At the r²SCAN level, Ge on Si's site next to interstitial N in diamond cubic Si (space group Fd-3m) (charge -1, C1 symmetry, local vibrational mode: the 2nd highest of 2) shows a share of the mode's kinetic energy (on a Si 1.64 Å from the defect's N, the higher in share of 2 such) of 0.40, a share of the mode's kinetic energy (on a Si 1.64 Å from the defect's N, the lower in share of 2 such) of 0.40 and a share of the mode's kinetic energy (on the defect's N) of 0.19.
According to r²SCAN, a missing Se atom complexed with interstitial H in 2H-WSe2 (space group P63/mmc) (2H polytype, at the measured lattice, charge +1, C3v symmetry, local vibrational mode: the 2nd highest of 2, 2-fold degenerate) has a share of the mode's kinetic energy (on the defect's H) of 1.
At the r²SCAN level, a B-on-Si substitution complexed with a C antisite on the Si site in 4H-SiC (4H polytype, charge +1, C1 symmetry, local vibrational mode: the 2nd highest of 5 found about its light atoms, mostly of atoms other than the defect's C and B, in a phonon gap) (remark: the structure may be metastable in r2SCAN; the structure changed as it relaxed; further local modes may be missing) shows a share of the mode's kinetic energy (on a C 1.64 Å from the defect's C) of 0.28, a share of the mode's kinetic energy (on a C 1.62 Å from the defect's C) of 0.20, a share of the mode's kinetic energy (on a C 1.50 Å from the defect's C) of 0.05, a share of the mode's kinetic energy (on the defect's C) of 0.03, a share of the mode's kinetic energy (on a C 1.85 Å from the defect's C) of 0.03 and a share of the mode's kinetic energy (on a C 1.64 Å from the defect's B) of 0.02.
According to r²SCAN, a C-on-O substitution complexed with a Si-on-Hf substitution in baddeleyite-type HfO2 (charge +3, at a 3-fold site of O, C1 symmetry, local vibrational mode: the 2nd highest of 2, mainly a stretch of O-C) has a share of the mode's kinetic energy (on the defect's C) of 0.67, a share of the mode's kinetic energy (on an O 1.39 Å from the defect's C) of 0.24, a share of the mode's kinetic energy (on an O 1.33 Å from the defect's C) of 0.05 and a share of the mode's kinetic energy (on the defect's Si) of 0.03.
According to r²SCAN, a B-on-In substitution in zincblende InP (charge 0, Td symmetry, local vibrational mode: the highest of 2, 3-fold degenerate) has a share of the mode's kinetic energy (on the defect's B) of 0.85, a share of the mode's kinetic energy (on a P 2.10 Å from the defect's B, the highest in share of 4 such) of 0.04, a share of the mode's kinetic energy (on a P 2.10 Å from the defect's B, the 2nd highest in share of 4 such) of 0.04, a share of the mode's kinetic energy (on a P 2.10 Å from the defect's B, the 3rd highest in share of 4 such) of 0.04 and a share of the mode's kinetic energy (on a P 2.10 Å from the defect's B, the 4th highest in share of 4 such) of 0.04.
At the r²SCAN level, interstitial C in β-Si3N4 (space group P63/m) (charge +2, Cs symmetry, local vibrational mode: the highest of 2, an asymmetric N-C-N stretch) (remark: the structure may be metastable in r2SCAN) shows a share of the mode's kinetic energy (on the defect's C) of 0.56, a share of the mode's kinetic energy (on an N 1.39 Å from the defect's C, the higher in share of 2 such) of 0.19, a share of the mode's kinetic energy (on an N 1.39 Å from the defect's C, the lower in share of 2 such) of 0.17 and an angle of the motion from the c axis (for the defect's C) of 1 degrees.
At the r²SCAN level, a vacancy of Zr next to interstitial H in HfZrO4 (space group Pc) (polar orthorhombic phase, Hf and Zr in alternate (001) planes, charge -1, C1 symmetry, local vibrational mode: the 3rd highest of 3, mainly a stretch of O-O) shows a share of the mode's kinetic energy (on the defect's O) of 0.53 and a share of the mode's kinetic energy (on an O 1.48 Å from the defect's O) of 0.47.
According to r²SCAN, a C-on-Al substitution complexed with a N-on-O substitution in corundum (Al2O3) (charge 0, C1 symmetry, local vibrational mode: the 3rd highest of 3) has a share of the mode's kinetic energy (on the defect's N) of 0.30, a share of the mode's kinetic energy (on an O 1.36 Å from the defect's C, the higher in share of 2 such) of 0.27, a share of the mode's kinetic energy (on an O 1.36 Å from the defect's C, the lower in share of 2 such) of 0.26, a share of the mode's kinetic energy (on the defect's C) of 0.11 and an angle of the motion from the c axis (for the defect's N) of 83 degrees.
According to r²SCAN, Ge on Ga's site next to Li on Ga's site in wurtzite GaN (space group P63mc) (charge -1, Cs symmetry, local vibrational mode: the highest of 8, mostly of atoms other than the defect's Li) (remark: may lie within the host's longitudinal optical band) has a share of the mode's kinetic energy (on an N 2.08 Å from the defect's Li) of 0.70, a share of the mode's kinetic energy (on a nearby Ge) of 0.04, a share of the mode's kinetic energy (on an N 2.01 Å from the defect's Li, the higher in share of 2 such) of 0.04 and a share of the mode's kinetic energy (on an N 2.01 Å from the defect's Li, the lower in share of 2 such) of 0.03.
According to r²SCAN, a missing O atom complexed with interstitial H in InGaZnO4 (space group P2/m) (Ga and Zn ordered in rows, charge +1, Cs symmetry, local vibrational mode: the 2nd highest of 3) has a share of the mode's kinetic energy (on the defect's H) of 0.97.
At the r²SCAN level, C on Si's site next to interstitial Na in α-quartz SiO2 (space group P3221) (charge +1, C1 symmetry, local vibrational mode: the 5th highest of 5, in a phonon gap) (remark: may lie within the host's longitudinal optical band) shows a share of the mode's kinetic energy (on the defect's C) of 0.17, a share of the mode's kinetic energy (on an O 1.36 Å from the defect's C) of 0.15, a share of the mode's kinetic energy (on an O 1.37 Å from the defect's C) of 0.14, a share of the mode's kinetic energy (on a nearby Si, the higher in share of 2 such) of 0.12, a share of the mode's kinetic energy (on an O 1.41 Å from the defect's C) of 0.11 and a share of the mode's kinetic energy (on an O 1.42 Å from the defect's C) of 0.10.
According to r²SCAN, interstitial H in zincblende GaAs (space group F-43m) (charge +1, C3v symmetry, local vibrational mode: the 2nd highest of 2, a bend or wag of H across its bonds to As and Ga, 2-fold degenerate) (remark: less sure, as it changed much in a smaller cell) has a share of the mode's kinetic energy (on the defect's H) of 0.82, a share of the mode's kinetic energy (on an As 1.53 Å from the defect's H) of 0.05 and a share of the mode's kinetic energy (on a Ga 1.84 Å from the defect's H) of 0.03.